First-principles data

cubic Fe3SnC (No. 221), Sb-for-Sn substitution, 1 in 8 | PBEsol+DMFT | largest lasting moment of a d shell in the paramagnet 0.622 μB | largest instantaneous moment of a d shell 1.823 μB
cubic Nb2MoCo (No. 225), Ti-for-Nb substitution, 1 in 16 | PBEsol+DMFT | largest lasting moment of a d shell in the paramagnet 0.625 μB | largest instantaneous moment of a d shell 1.733 μB
cubic Fe15Pd (No. 221), neutral Fe monovacancy (site 1 of 4), 32-atom cell | PBEsol+DMFT | largest lasting moment of a d shell in the paramagnet 2.167 μB | largest instantaneous moment of a d shell 2.579 μB
orthorhombic MnFe4B2P (No. 69), Re-for-Mn substitution, 1 in 4 | PBEsol+DMFT | largest lasting moment of a d shell in the paramagnet 1.607 μB | largest instantaneous moment of a d shell 2.400 μB
orthorhombic V4Ru8Ga3Si (No. 47) | PBEsol+DMFT | largest lasting moment of a d shell in the paramagnet 0.219 μB | largest instantaneous moment of a d shell 1.796 μB | mass enhancement of the quasiparticles 1.248
Ir4Co, (0001)-oriented slab, about 11 Å thick ({111} on the underlying cubic axes), with Ru for the outermost Ir | PBEsol+DMFT | largest lasting moment of a d shell in the paramagnet 0.669 μB | largest instantaneous moment of a d shell 1.643 μB | mass enhancement of the quasiparticles 1.476
orthorhombic NiO2F (No. 20), (110)-oriented surface, 7.9 Å film | PBEsol+DMFT | largest lasting moment of a d shell in the paramagnet 1.871 μB | largest instantaneous moment of a d shell 1.940 μB
hexagonal MnCoGe (No. 189) | PBEsol+DMFT | largest lasting moment of a d shell in the paramagnet 3.027 μB | largest instantaneous moment of a d shell 3.286 μB
tetragonal La4HfZrRu2As4O4 (No. 121) | PBEsol+DMFT | largest lasting moment of a d shell in the paramagnet 0.250 μB | largest instantaneous moment of a d shell 1.538 μB | mass enhancement of the quasiparticles 1.210
ZrTiW2Si8 (C222), neutral W vacancy, 24-atom cell | PBEsol+DMFT | largest lasting moment of a d shell in the paramagnet 0.052 μB | largest instantaneous moment of a d shell 1.642 μB
MgNi2Al (P4/mmm) | PBEsol+DMFT | largest lasting moment of a d shell in the paramagnet 0.062 μB | largest instantaneous moment of a d shell 0.906 μB | mass enhancement of the quasiparticles 1.212
tetragonal Ru2Al3 (No. 139), Fe-for-Al substitution (next to 6 Al and 8 Ru), 1 in 15 | PBEsol+DMFT | largest lasting moment of a d shell in the paramagnet 2.533 μB | largest instantaneous moment of a d shell 2.781 μB
monoclinic AlVO4 (No. 13), neutral O monovacancy (next to 1 Al and 2 V), 24-atom cell | PBEsol+DMFT | largest lasting moment of a d shell in the paramagnet 0.967 μB | largest instantaneous moment of a d shell 1.580 μB
CoNiCuAl (F-43m), (110) surface, 7.9 Å film | PBEsol+DMFT | largest lasting moment of a d shell in the paramagnet 0.884 μB | largest instantaneous moment of a d shell 1.527 μB | mass enhancement of the quasiparticles 2.313
cubic Co2ZnSi (No. 225) | PBEsol+DMFT | largest lasting moment of a d shell in the paramagnet 0.178 μB | largest instantaneous moment of a d shell 1.324 μB | mass enhancement of the quasiparticles 1.411
FeCoAl2 (I41/amd) | PBEsol+DMFT | largest lasting moment of a d shell in the paramagnet 0.467 μB | largest instantaneous moment of a d shell 1.660 μB
rhombohedral MnIn2SnO6 (No. 148), neutral interstitial Cu atom, 30-atom cell | PBEsol+DMFT (remark: not the ground state) | largest lasting moment of a d shell in the paramagnet 4.845 μB | largest instantaneous moment of a d shell 4.861 μB
trigonal CsFeGaF6 (No. 149), (11-20)-oriented surface, 8.1 Å film | PBEsol+DMFT | largest lasting moment of a d shell in the paramagnet 3.926 μB | largest instantaneous moment of a d shell 3.935 μB
VMoFe2 (P4/mmm), (110) surface, 5.8 Å film | PBEsol+DMFT | largest lasting moment of a d shell in the paramagnet 0.576 μB | largest instantaneous moment of a d shell 1.968 μB | mass enhancement of the quasiparticles 1.587
rhombohedral BaNiSe2O8 (No. 148), neutral O monovacancy (4-fold site), 36-atom cell | PBEsol+DMFT | largest lasting moment of a d shell in the paramagnet 1.886 μB | largest instantaneous moment of a d shell 1.918 μB
monoclinic Ni2Ge3O8 (No. 12), (110)-oriented surface, 9.8 Å film | PBEsol+DMFT | largest lasting moment of a d shell in the paramagnet 1.906 μB | largest instantaneous moment of a d shell 1.934 μB
monoclinic Ag2ZnSiO4 (No. 7), Ru-for-Ag substitution (site 2 of 2), 25% Ru | PBEsol+DMFT | largest lasting moment of a d shell in the paramagnet 2.896 μB | largest instantaneous moment of a d shell 3.053 μB
rhombohedral Ba3Ru2O8 (No. 166) | PBEsol+DMFT | largest lasting moment of a d shell in the paramagnet 0.706 μB | largest instantaneous moment of a d shell 1.560 μB
cubic Fe12CoGe3 (No. 221), neutral Co antisite on the Ge site, 32-atom cell | PBEsol+DMFT | largest lasting moment of a d shell in the paramagnet 2.189 μB | largest instantaneous moment of a d shell 2.514 μB